First-principles data

formula  space group  system  functional  remark  result
orthorhombic Cu3NiSe2S2  Cmm2, No. 35  -  GGA-PBEsol  -  average volume per atom 18.4 Å3/atom
triclinic Sc4CSeS2  P-1, No. 2  -  BLYP  doubtful: it includes the strain energy of another functional's geometry  configurational energy (Cmmm ordering taken as zero) 29.65 meV atom⁻¹
tetragonal CoRuCuAl2  P4mm, No. 99  -  r²SCAN  -  average volume per atom 12.3 Å3/atom
trigonal NbMo2S3Se3  P3m1, No. 156  uniaxial strain ε = -1% along [1-100]  LDA  -  density of states within about 0.2 eV of the Fermi energy 0.308 states/eV per atom